Relaxed structures from a DFT study of these cases:
- B on Si's site with added H near the interface of pseudomorphic Si0.75Ge0.25 on Si(001)
- B on Si's site near the interface of pseudomorphic Si0.75Ge0.25 on Si(001)

They can include metastable forms and reference structures, such as a clean host or a free molecule. Learned potentials proposed many of the starting structures, and made any amorphous part.

A periodic cell (BGe30HSi209, charge -2), relaxed in HSE06:
241
Lattice="12.174 0 0 0 12.174 0 0 0 32.9198" pbc="T T T"
Si 7.912 0.598 0.684
Si 11.561 1.855 0.69
Si 3.035 3.031 0.709
Si 6.677 4.288 0.686
Ge 10.341 5.474 0.712
Si 1.828 6.683 0.706
Si 5.467 7.927 0.703
Ge 9.118 9.134 0.711
Ge 0.628 10.307 0.688
Si 4.268 11.565 0.712
Ge 0.011 0.025 2.09
Si 3.657 1.215 2.081
Ge 7.308 2.443 2.084
Si 10.967 3.631 2.109
Si 2.403 4.849 2.062
Si 6.104 6.109 2.055
Si 9.749 7.309 2.123
Si 1.229 8.477 2.111
Si 4.854 9.739 2.089
Si 8.467 10.979 2.089
Ge 4.246 5.497 3.444
Si 7.908 6.71 3.441
Si 1.864 0.61 3.473
Si 5.466 1.796 3.467
Si 9.162 3.029 3.484
Si 0.6 4.275 3.467
Si 11.579 7.892 3.482
Si 3.038 9.136 3.472
Si 6.666 10.353 3.467
Ge 10.302 11.568 3.504
Si 6.086 0.004 4.85
Si 7.291 8.515 4.798
Si 10.971 9.707 4.838
Si 2.466 10.974 4.833
Si 9.716 1.245 4.906
Ge 1.208 2.434 4.881
Ge 4.866 3.625 4.889
Ge 8.53 4.879 4.865
Si 0.001 6.077 4.868
Si 3.608 7.32 4.851
Si 7.883 0.643 6.239
Si 1.819 6.681 6.239
Ge 5.477 7.883 6.222
Ge 9.131 9.078 6.216
Ge 0.618 10.367 6.236
Si 4.26 11.616 6.214
Si 11.53 1.825 6.286
Si 3.028 3.048 6.304
Si 6.705 4.252 6.28
Si 10.38 5.465 6.269
Si 3.657 1.223 7.64
Si 7.302 2.442 7.642
Si 2.425 4.878 7.643
Si 6.076 6.049 7.647
Si 9.716 7.247 7.64
Si 1.205 8.496 7.6
Ge 4.878 9.787 7.621
Ge 8.536 10.975 7.631
Si 12.171 0.028 7.661
Si 10.956 3.649 7.657
Si 1.832 0.628 9.01
Si 5.478 1.851 9.006
Si 9.125 3.034 9.021
Si 0.61 4.264 9.022
Si 4.257 5.439 9.014
Si 7.896 6.651 9.002
Ge 11.55 7.917 9.027
Ge 3 9.142 9.025
Si 6.708 10.356 9.028
Si 10.373 11.574 9.044
Ge 6.119 0.025 10.414
Si 9.729 1.211 10.389
Si 1.25 2.45 10.381
Si 4.859 3.637 10.41
Si 8.49 4.851 10.382
Si 0.023 6.073 10.408
Ge 3.654 7.264 10.437
Ge 7.305 8.505 10.414
Si 10.95 9.766 10.44
Si 2.369 10.986 10.402
Si 7.962 0.62 11.825
Ge 11.588 1.784 11.768
Si 3.038 3.038 11.793
Si 6.688 4.255 11.77
Ge 10.321 5.527 11.777
Si 1.801 6.67 11.82
Si 5.482 7.882 11.839
Si 9.134 9.164 11.812
Si 0.602 10.342 11.803
Ge 4.215 11.578 11.796
Si 7.316 2.453 13.149
Si 3.576 1.22 13.197
Ge 10.954 3.654 13.192
Si 2.449 4.859 13.168
Si 6.099 6.058 13.177
Si 9.718 7.366 13.197
Si 1.237 8.521 13.153
Ge 4.841 9.716 13.241
Si 8.546 10.966 13.206
Si 0.013 12.136 13.203
Ge 5.464 1.821 14.543
Si 0.646 4.248 14.537
Si 4.267 5.484 14.541
Si 7.907 6.71 14.548
Si 1.827 0.494 14.598
Si 9.088 3.07 14.559
Ge 11.565 8.007 14.591
Si 2.967 9.132 14.623
Si 6.725 10.355 14.577
Si 10.384 11.515 14.581
Ge 9.715 1.21 15.922
Ge 1.217 2.396 15.92
Si 4.861 3.681 15.931
Si 8.512 4.892 15.924
Ge 0.017 6.064 15.933
Si 3.65 7.298 15.918
Si 7.345 8.533 15.933
Si 6.04 12.138 15.948
Si 11.137 9.854 16.094
Si 2.228 10.834 16.104
Si 7.863 0.575 17.309
Si 11.57 1.764 17.337
Si 3.058 3.06 17.307
Si 6.689 4.274 17.284
Si 10.328 5.463 17.308
Si 1.846 6.726 17.304
Si 5.483 7.934 17.27
Si 9.2 9.14 17.275
B 0.557 10.412 17.255
Si 4.177 11.537 17.271
H 2.803 9.156 17.378
Si 1.408 8.824 18.295
Si 0.055 11.974 18.493
Si 3.656 1.211 18.64
Si 7.296 2.434 18.64
Si 10.958 3.625 18.649
Si 6.087 6.107 18.638
Si 4.854 9.748 18.644
Si 2.42 4.888 18.654
Si 9.782 7.321 18.665
Si 8.535 10.935 18.657
Si 1.793 0.569 19.94
Si 11.708 7.987 19.865
Si 5.475 1.826 20.003
Si 9.128 3.034 20.003
Si 0.598 4.27 20.01
Si 4.256 5.492 20
Si 7.927 6.707 19.985
Si 3.022 9.157 19.989
Si 6.697 10.341 19.99
Si 10.404 11.543 19.955
Si 9.76 1.189 21.327
Si 1.205 2.407 21.319
Si 8.522 4.875 21.349
Si 12.166 6.148 21.3
Si 3.626 7.324 21.346
Si 10.966 9.702 21.314
Si 4.867 3.659 21.354
Si 7.306 8.522 21.357
Si 2.437 10.968 21.36
Si 6.095 12.169 21.354
Si 7.93 0.6 22.701
Si 11.565 1.823 22.704
Si 3.029 3.032 22.693
Si 6.697 4.263 22.712
Si 10.364 5.495 22.685
Si 1.808 6.693 22.701
Si 5.467 7.915 22.701
Si 9.144 9.133 22.701
Si 0.595 10.347 22.696
Si 4.262 11.573 22.714
Si 3.654 1.223 24.071
Si 7.314 2.429 24.062
Si 10.957 3.661 24.054
Si 2.423 4.864 24.056
Si 6.082 6.091 24.068
Si 9.74 7.304 24.063
Si 1.213 8.525 24.062
Si 4.868 9.741 24.068
Si 8.525 10.95 24.071
Si 12.169 12.169 24.067
Si 1.822 0.61 25.427
Si 5.483 1.828 25.427
Si 9.135 3.046 25.425
Si 0.604 4.26 25.428
Si 4.252 5.473 25.42
Si 7.914 6.695 25.427
Si 11.563 7.914 25.429
Si 3.039 9.132 25.426
Si 6.695 10.347 25.43
Si 10.346 11.567 25.435
Si 6.082 -0.001 26.792
Si 9.737 1.221 26.795
Si 1.214 2.436 26.792
Si 4.87 3.652 26.788
Si 8.518 4.867 26.79
Si 12.171 6.087 26.792
Si 3.648 7.302 26.783
Si 7.306 8.52 26.791
Si 10.955 9.739 26.794
Si 2.433 10.958 26.79
Si 5.476 7.907 28.145
Si 7.907 0.61 28.154
Si 11.565 1.829 28.159
Si 3.045 3.044 28.152
Si 6.691 4.259 28.155
Si 10.343 5.474 28.154
Si 1.825 6.697 28.152
Si 9.129 9.132 28.157
Si 0.609 10.349 28.154
Si 4.256 11.567 28.156
Si 0.003 0.001 29.517
Si 3.649 1.221 29.521
Si 7.295 2.432 29.521
Si 10.954 3.654 29.526
Si 2.436 4.872 29.514
Si 6.077 6.084 29.515
Si 9.732 7.3 29.514
Si 1.22 8.524 29.517
Si 4.87 9.733 29.507
Si 8.519 10.96 29.52
Si 1.826 0.61 30.885
Si 5.471 1.827 30.893
Si 9.121 3.039 30.883
Si 0.615 4.264 30.881
Si 4.254 5.48 30.889
Si 7.9 6.696 30.874
Si 11.562 7.907 30.868
Si 3.053 9.124 30.879
Si 6.688 10.349 30.877
Si 10.349 11.573 30.877
Si 1.218 2.438 32.249
Si 8.491 4.866 32.231
Si 0.018 6.097 32.239
Si 7.272 8.515 32.235
Si 10.951 9.734 32.213
Si 2.473 10.96 32.233
Si 9.74 1.218 32.253
Si 4.853 3.653 32.258
Si 3.648 7.304 32.261
Si 6.083 12.17 32.251
